DFT results

compound	system	functional	remark	result
OH-terminated amorphous SiO2 (4.1 OH/nm²)	reaction O-H* + AlCl3 → O-AlCl2* + HCl (first ligand exchange), 1.45 nm² cell	r2SCAN+rVV10	not checked against measurements; one patch of a glass that a learned potential made	E_ads of the unreacted molecule (negative = bound) -1.90 eV; overall reaction energy, from separated reactants to separated products -0.94 eV; E_rxn at the most stable site found (separated products vs. separated reactants) -1.38 eV; reaction energy to the adsorbed product state, referenced to the separated reactants, before desorption -1.26 eV; desorption energy of the gaseous product 0.32 eV
Si(100)-2×1 with both atoms of every dimer capped by a single H	reaction Si-H* + SiMe3(OMe) → Si-SiMe3* + MeOH (ligand exchange on a hydrogen-ended surface), 1.18 nm² cell	HSE06-D3(BJ)//r2SCAN+rVV10	not checked against measurements	E_ads of the unreacted molecule (negative = bound) -0.45 eV; overall reaction energy, from separated reactants to separated products 0.35 eV; reaction energy to the adsorbed product state, referenced to the separated reactants, before desorption 0.12 eV; desorption energy of the gaseous product 0.24 eV